r²SCAN run on Yb3GaC (space group Pm-3m) finished: sizes of spin moments (with spin-orbit coupling, Yb) = 0.30 μB, sizes of spin moments (with spin-orbit coupling, Ga) = 0.21 μB, sizes of spin moments (with spin-orbit coupling, C) = 0.10 μB, net spin moment (with spin-orbit coupling) = 1.49 μB per formula unit
r²SCAN+U+rVV10 run on CsCrH2F6 (space group C2/c) finished: hole mass (along c) = 5.5 m_e
r²SCAN run on Sr5AgAu (space group P21/m) finished: mean Bader charge (Sr) = 0.92 e, mean Bader charge (Ag) = -2.14 e, mean Bader charge (Au) = -2.46 e
r²SCAN run on Mg3Ni2Si (space group Fd-3m) finished: wavelength (dip in reflectance) = 460 nm, reflectance (dip in reflectance) = 57 %